First-principles data

Task: estimate the scalar-relativistic Hartree-Fock result for an isolated neutral Ge–Ta atom pair (lowest state identified, atoms colliding head-on, vs. initial relative kinetic energy) (remark: not checked against measurements; lacks spin-orbit coupling, which matters here).
Answer: distance of closest approach (at 1 eV) 2.037 Å, distance of closest approach (at 3 eV) 1.901 Å, distance of closest approach (at 10 eV) 1.665 Å, distance of closest approach (at 30 eV) 1.417 Å and distance of closest approach (at 100 eV) 1.131 Å

Q: What does DFT-LDA give for o-ZrO2 (Pca2₁, polar) ((111) orientation, -1% biaxial strain, uniform P reversal, +P → tetragonal → -P) (remark: the same calculation in r2SCAN+rVV10 missed its lab check; real films switch at far lower fields)?
A: The intrinsic coercive field from the path's steepest slope (forward) is 10.7 MV/cm and the intrinsic coercive field from the path's steepest slope (backward) is 10.7 MV/cm.

Q: What does rev-vdW-DF2 on r2SCAN+rVV10 geometries give for the reaction Si-O + H2 → Si-H + H-O of one molecule with one Si-O bond in amorphous SiO2 with one OH group per six Si atoms (Si36O75H6 model) (minimum from a search over such bonds) (remark: barely checked against measurements; the glass is a bond-switching model; probably about 0.2 eV too low, to judge by coupled cluster on molecules)?
A: The transition-state energy (relative to the free gas and the empty glass) is 2.04 eV.

Q: What does r2SCAN ΔSCF give for an O atom (of a hydroxyl; neighbours Zn at 2.00 Å (which has 3 O), In at 2.20 Å (5 O), In at 2.36 Å (6 O); H at 0.966 Å; 0.97 Å from the defect) at interstitial H (charge -1; as a hydroxyl; nearest metals Zn at 2.4 Å, In at 2.7 Å, In at 2.8 Å, Zn at 2.9 Å and In at 2.9 Å) in low-density amorphous InGaZnO4 (4.75 g/cm³) (remark: a learned potential made the glass; metals trap two of the electrons, and in HSE06 such forms are almost never as stable as charge +1; includes a lasting rearrangement of the glass; without the cell's charged background, about 0.2 eV higher per unit of positive charge)?
A: The core-level O 1s binding-energy shift (relative to its element's mean in the defect-free film) is 1.24 eV.

Task: estimate the HSE06 hybrid DFT result for a C–C defect pair (C_O–C_O) in alpha-quartz SiO2 (P3_221, #154) (charge -1, spin 1/2, about C1 symmetry, nucleus: Si with 3 O at 1.63 to 1.66 Å and 1 C at 1.81 Å, 1.81 Å from the atom with the most spin) (remark: the isotropic part lacks core polarization).
Answer: principal ²⁹Si hyperfine value (smallest in size) 5.83 MHz, principal ²⁹Si hyperfine value (middle in size) 19.3 MHz and principal ²⁹Si hyperfine value (largest in size) 20.1 MHz

Q: What does DD-PBE0 give for a-In-Sn-Zn-O (In:Sn:Zn = 3:1:2) containing an H_i defect (sample #1, 145 atoms) (remark: a learned potential made the glass; not checked against measurements)?
A: The transition level below conduction band (+1/-1, between each charge's most stable site, counting only the hydride at -1) is -0.93 eV and the transition level below conduction band (+1/-1, between each charge's most stable site) is -0.35 eV.

Task: estimate the r2SCAN ΔSCF on r2SCAN+rVV10 geometries result for a Sn atom (bonded to 3 Cu of the surface) of reacted SnI4 (split into I2Sn (on Cu) and 2 × I (on Cu)) on bare Cu(111) slab (at a coverage of 1.14/nm²) (remark: not checked against measurements; other products may be lower).
Answer: core-level Sn 3d5/2 binding-energy shift (relative to Sn bonded to 4 I in gaseous SnI4, after adding the adsorbate-free surface's work function) -3.39 eV, initial-state part of the Sn 3d5/2 shift (relative to Sn bonded to 4 I in gaseous SnI4, after adding the adsorbate-free surface's work function) -1.00 eV and final-state (screening) part of the Sn 3d5/2 shift (relative to Sn bonded to 4 I in gaseous SnI4, after adding the adsorbate-free surface's work function) -2.39 eV

Task: estimate the r2SCAN+rVV10 result for Mg-Zr co-doped wurtzite GaN with 8.33% Mg and 8.33% Zr on the cation sites ((0001) film, in-plane biaxial strain 0%, a single quasi-random Ga40Mg4Zr4N48 configuration).
Answer: density 5.778 g/cm³, effective polar phonon frequency (perpendicular to c) 541 cm-1 and effective polar phonon frequency (along c) 480 cm-1